Computed values

crystal & case & method & net restoring force F acting on the recoiling SiH at 7.05 fs [eV/Å] & net restoring force F acting on the recoiling SiH at 14.73 fs [eV/Å] & net restoring force F acting on the recoiling SiH at 23.81 fs [eV/Å] & net restoring force F acting on the recoiling SiH at 35.09 fs [eV/Å] & net restoring force F acting on the recoiling SiH at 50.49 fs [eV/Å] & net restoring force F acting on the recoiling SiH at 70.29 fs [eV/Å] \\
\hline
initially bare Si(111), with adatoms and rest atoms (2×2), then modified (added H: 1.3 per nm²) & recoil ejection of SiH from the surface, 1.54 nm² cell, 0 K, one simulation of a 9.114 eV kick along the outward normal to the whole SiH unit, which is anchored by 3 Si-Si bonds and whose Si sits 1.49 Å below the top atom & r2SCAN molecular dynamics & 3.66 & 5.27 & 3.65 & 1.94 & 1.42 & 0.95 \\